| compound | space group | system | theory | remark | result |
|---|---|---|---|---|---|
| Mg6HgS6Se | R3m, #160 | - | PBEsol | doubtful | average electronic part of the relative permittivity 4.909; direction-averaged n(0) 2.216 |
| TlInBr2Cl | P1, #1 | - | PBEsol | - | average electronic part of the relative permittivity 5.152; direction-averaged n(0) 2.270 |
| Ba2In2O5 (barium indate) | I-42m, #121 | - | r²SCAN+D3(BJ) | - | average electronic part of the relative permittivity 4.141; direction-averaged n(0) 2.035; refractive index difference ne − no -0.033 |
| CdMg2Te3 | Cc, #9 | - | r2SCAN | - | average electronic part of the relative permittivity 5.641; direction-averaged n(0) 2.375 |
| RbClF | I4/mmm, #139 | on the lattice of CsClF | EV93 | - | average electronic part of the relative permittivity 2.371; direction-averaged n(0) 1.540; refractive index difference ne − no 0.435 |
| Zr3GeO8 | I-42m | - | r²SCAN+D3(BJ)-ATM | - | average electronic part of the relative permittivity 4.784; direction-averaged n(0) 2.187; refractive index difference ne − no -0.086 |
| CaBiBO4 | C2/m, #12 | - | PBEsol | - | average electronic part of the relative permittivity 4.356; direction-averaged n(0) 2.087 |
| BaO4Br2 | Ccce, #68 | - | r2SCAN | - | average electronic part of the relative permittivity 3.161; direction-averaged n(0) 1.778 |
| CsNaCdSe2 | I-4m2 | - | PBEsol | doubtful | average electronic part of the relative permittivity 5.454; direction-averaged n(0) 2.335 |
| CdSiAsP | I212121, #24 | - | SOGGA | doubtful | average electronic part of the relative permittivity 12.38; direction-averaged n(0) 3.518 |
| HfZr2GeO8 | P-42m, #111 | - | r²SCAN+D3(BJ)-ATM | - | average electronic part of the relative permittivity 4.754; direction-averaged n(0) 2.180; refractive index difference ne − no -0.009 |
| BaCaOsO6 | P3, #143 | - | r²SCAN+D3(BJ)-ATM | - | average electronic part of the relative permittivity 6.119; direction-averaged n(0) 2.474 |
| Rb2SnHg2Te4 | C2/m, #12 | - | PBEsol | doubtful | average electronic part of the relative permittivity 10.98; direction-averaged n(0) 3.314 |
| TlTeS | P1, #1 | - | r2SCAN | doubtful | average electronic part of the relative permittivity 10.12; direction-averaged n(0) 3.181 |
| K3ScNb2O8 | P-3m1, #164 | - | PBEsol | - | average electronic part of the relative permittivity 3.488; direction-averaged n(0) 1.868; refractive index difference ne − no 0.024 |
| KNa2POS3 | Cm, #8 | +3% biaxial strain in the (001) plane | r²SCAN+D3(BJ)-ATM | - | average electronic part of the relative permittivity 3.223; direction-averaged n(0) 1.795 |